Calculated properties

At the r²SCAN+rVV10 level, a shorted capacitor of polar (Pca21) Hf0.5Zr0.5O2 (001) between W(110) electrodes (8 cation planes thick, ordered alloy, bcc W strained to fit the film, abrupt single-domain model, polarization counted from cubic fluorite, with W in place of all the outermost cations and 1 O added for each outermost cation at its top interface, polarized away from the top interface, planes counted from the interface that the polarization points away from) (remark: not checked against measurements; the film became distorted at an interface) shows a g(E_F) for cation layer 7 of 0.0085 per eV per cation and a g(E_F) for cation layer 8 of 0.21 per eV per cation.
According to transition-state theory on rev-vdW-DF2//r²SCAN+rVV10, the reaction C5H4N* + H2O → pyridine + OH* at a full inhibitor layer of pyridine (bound by pyridine → C5H4N* + ½ H2; 4.7 per nm²) on clean Cu(111) (10 Pa gas pressure, 1.48 nm² cell) (remark: r2SCAN+rVV10 missed its lab check on layers' densities and losses; a higher saddle may lie on the way) has a log10(r_net / s⁻¹) per site at 150 °C, competing reactions neglected of -7.6, a log10(r_net / s⁻¹) per site at 250 °C, competing reactions neglected of -6.0, a log10(r_net / s⁻¹) per site at 350 °C, competing reactions neglected of -4.9 and a log10(r_net / s⁻¹) per site at 450 °C, competing reactions neglected of -4.1.
According to r²SCAN+rVV10, an N atom (in C8H25N4Sn; bonded to 2 C and Sn) of reacted Sn(NMe2)4 (turned into C8H25N4Sn (with H from the slab, on Hf and O)) on hydroxyl-covered monoclinic HfO2(-111) with OH densities of 2.3 nm⁻² (terminal) and 2.3 nm⁻² (bridging) (0.76 nm⁻² coverage) (remark: other products may be lower) has a bond distance R(N–C) of 1.44 angstrom, a bond distance R(N–Sn) of 2.07 angstrom and a vertical offset Δz from the highest non-H atom of the pre-adsorption surface of 3.1 angstrom.
According to PBEsol, a single Cu adatom on one layer of pseudomorphic Ni on Ru(0001) (remark: not checked against measurements; the added element's arrangement is assumed) has a hopping barrier along the easiest diffusion direction of 0.073 eV and an adatom–substrate atom exchange barrier of 0.623 eV.
At the r²SCAN+rVV10 level, perovskite-type SmAlO3 (orthorhombic Pnma, zero stress) (remark: not checked against measurements; 4f levels left out) shows a fractional contribution of oxygen to the valence band edge of 0.93, a fractional contribution of samarium to the valence band edge of 0.07, a samarium character of the conduction-band-edge states of 0.83 and an oxygen character of the conduction-band-edge states of 0.17.
According to transition-state theory on r²SCAN+rVV10, the reaction O-H* + Ru(EtCp)2 → O-Ru(EtCp)* + EtCpH (Ru(EtCp)2 = bis(ethylcyclopentadienyl)ruthenium) at a full inhibitor layer of aniline (bound by aniline + OH* → C6H6N* + H2O; 4.5 per nm²) on OH-terminated amorphous Al2O3 (7.2 OH nm⁻²) (10 Pa gas pressure, 1.11 nm² cell) (remark: not checked against measurements; from a constrained structure, not a true saddle; one patch of a glass that a learned potential made; the final products' energy is unknown; the slab has a lower form; with estimated vibrations) has a log10(r_net / s⁻¹) per site at 150 °C, competing reactions neglected of -106.4, a log10(r_net / s⁻¹) per site at 250 °C, competing reactions neglected of -86.5 and a log10(r_net / s⁻¹) per site at 350 °C, competing reactions neglected of -73.0.
At the optB88-vdW//r²SCAN+rVV10 level, an inhibitor layer of butylamine (bound by BuNH2 → C4H10N* + ½ H2) on bare TiN(100) slab (1.78 nm² surface unit cell) (remark: r2SCAN+rVV10 missed its lab check on layers' densities and losses) shows a coverage-dependent reaction energy per added molecule (3.9 to 4.5 molecules per nm²) of -0.99 eV, a coverage-dependent reaction energy per added molecule (4.5 to 5 molecules per nm²) of -1.25 eV and a coverage-dependent reaction energy per added molecule (5 to 5.6 molecules per nm²) of -1.08 eV.
According to transition-state theory on rev-vdW-DF2//r²SCAN+rVV10, the reaction CH3(g) + H* → CH4(g) (abstraction by a radical) at a surface Si atom on hydrogen-covered 4H-SiC(0001) (surface cell area 0.98 nm²) (remark: r2SCAN+rVV10 missed its lab check on barriers) has a log10 of the number of barrier crossings per second per free site from the gas at 1 Torr, 1100 °C of 4.5, a log10 of the number of barrier crossings per second per free site from the gas at 1 Torr, 1350 °C of 4.6 and a log10 of the number of barrier crossings per second per free site from the gas at 1 Torr, 1600 °C of 4.7.
According to r²SCAN-D4//rev-vdW-DF2, the sublimation 1/2 Cu2(C11H23N2O)2(s) → CuC11H23N2O(g) (C11H23N2O has SMILES CC(C)N=C([N-]C(C)C)OC(C)(C)C) (molecular crystal of Pbca symmetry, primitive cell containing 4 formula units) (remark: the same calculation in rev-vdW-DF2 missed its lab check on differences between like compounds) has a static sublimation energy without vibrational contributions of 318.1 kJ mol⁻¹ and a ΔH_sub(298 K) of 311.0 kJ mol⁻¹.
At the ωB97M-V without VV10//ωB97X-D3(BJ) level, gaseous CrO(OH) (name: hydroxooxochromium) (remark: not checked against measurements) shows an electronic contribution to the mean static polarizability of 6.24 Å^3.
At the B2GP-PLYP-D3(BJ)//ωB97X-D3(BJ) level, the process e⁻ + Be(OH)2 → Be(OH)⁻ + OH (DEA, gas phase) (remark: not checked against measurements) shows a 0 K thermochemical threshold energy of 5.16 eV.
According to HSE06, interstitial O near the interface of Si4O5N2 on Si(001) (5.0 Å into the amorphous Si4O5N2 from interface 2, bonded to 1 N + 1 Si at charge 0, bonded to 2 Si at charge -2, Fermi level at the VBM of Si, against O2 molecules) (remark: one site in one model; its depth differs with its charge; not checked against measurements) has a formation energy, charge state -2 of 1.10 eV.
At the optB86b-vdW on r²SCAN geometries level, Al migration by the vacancy mechanism in ZrN (Fm-3m) (on Zr's site, paired with a vacancy of Zr) (remark: not checked against measurements) shows a binding energy of the solute–vacancy pair (positive values mean binding) of 0.27 eV.
At the rev-vdW-DF2 level, an ordered monolayer of the carboxylic acid C19H38O2 (R-COOH → RCOO* + ½ H2, R = octadecyl) on clean W(110) (areal density 4.72 nm⁻², 1-molecule supercell) (remark: this kind of calculation missed its lab check) shows a monolayer thickness (top atom of the uncoated surface to top atom of the molecules, excluding H) of 22.2 angstrom.
At the harmonic transition-state theory on optB88-vdW//rev-vdW-DF2 level, SiF* dissociation to F* and Si* on δ-Ni2Si(100) with Ni termination (indexed with b < a < c) (remark: the same calculation in rev-vdW-DF2 missed its lab check on barriers) shows a log10 of the forward rate coefficient in s⁻¹ at 200 °C of 1.6, a log10 of the forward rate coefficient in s⁻¹ at 300 °C of 3.5 and a log10 of the forward rate coefficient in s⁻¹ at 400 °C of 4.8.
According to r²SCAN+rVV10, W_5/ML-WS2 (ML = monolayer) (lowest-lying isomer found, unreacted with the support) (remark: this method missed its lab check; rests on an intact structure that is metastable against reacting with the surface) has an energy gain per atom on clustering of isolated adatoms (positive if clustering is favorable) of 3.18 eV, a detachment energy of one atom to an isolated adatom of 4.03 eV, an energy per atom relative to the bulk metal of 3.75 eV, an energy released per atom on forming the adsorbed cluster from free gas-phase atoms (positive if exothermic) of 4.60 eV and a ΔE of fission into supported clusters of size 3 and 2 of 6.30 eV.